Simulation summary

With DFT (PBEsol), we obtain for orthorhombic TiSi in Cmmm (-3% [001] uniaxial strain) a softest optical mode frequency at q = 0 (negative if unstable) of 162.1 cm-1.

Calculations on ZrNbCN in P3m1 with PET-OMat-S (machine-learned potential) yield a softest optical mode frequency at q = 0 (negative if unstable) of 158.9 cm-1.

With rev-vdW-DF2, we obtain for rhombohedral PbHgS2 in R3m a softest optical mode frequency at q = 0 (negative if unstable) of 19.35 cm-1.

Calculations on AlTaO4 in I-4m2 with DFT (PBEsol) yield a softest optical mode frequency at q = 0 (negative if unstable) of 173.0 cm-1, an ε∞ (isotropic average) of 4.463, a polarization-averaged long-wavelength refractive index of 2.113 and a birefringence Δn (ne − no) of 0.002.

Calculations on orthorhombic SnGeSi2O8 in Cmmm with MACE-MPA-0 (machine-learned potential) yield a softest optical mode frequency at q = 0 (negative if unstable) of 149.0 cm-1.

With PET-MAD-S 1.6 (machine-learned potential), we obtain for rhombohedral Nb2CSi in R-3m a softest optical mode frequency at q = 0 (negative if unstable) of 178.9 cm-1.

Calculations on a sheet of PbSe (+1.2% biaxial strain in its plane) with optB88-vdW yield a softest optical mode frequency at q = 0 (negative if unstable) of -33.34 cm-1.

With MACE-MPA-0 (machine-learned potential), we obtain for monoclinic ScIn2YN4 in C2/m a softest optical mode frequency at q = 0 (negative if unstable) of 95.68 cm-1.

Calculations on γ-GaSe in R3m (+2% equibiaxial strain in (0001), other strain components zero) with PBE+D3(BJ) yield a softest optical mode frequency at q = 0 (negative if unstable) of 54.84 cm-1.

Calculations on rhombohedral PbHgSeTe in R3m with PBE+D3(BJ) yield a softest optical mode frequency at q = 0 (negative if unstable) of 13.29 cm-1.

Calculations on a sheet of WMoS4 with Stillinger-Weber (force field) yield a softest optical mode frequency at q = 0 (negative if unstable) of 141.6 cm-1.

With PBEsol+D3(BJ), we obtain for rhombohedral Cd2SeTe in R3m a softest optical mode frequency at q = 0 (negative if unstable) of 24.70 cm-1.

With r2SCAN+rVV10, we obtain for trigonal ScInSiS in P3m1 a softest optical mode frequency at q = 0 (negative if unstable) of 72.02 cm-1.

Calculations on moncheite (PtTe2) ((10-10)-plane biaxial strain: -1.5%) with r2SCAN meta-GGA yield a softest optical mode frequency at q = 0 (negative if unstable) of 105.7 cm-1.

With MACE-MPA-0 (machine-learned potential), we obtain for trigonal Al3PAs2 in P3m1 a softest optical mode frequency at q = 0 (negative if unstable) of 73.94 cm-1.

Calculations on monoclinic Sr4ICl7 in Pm with PET-OMat-S (machine-learned potential) yield a softest optical mode frequency at q = 0 (negative if unstable) of 38.33 cm-1.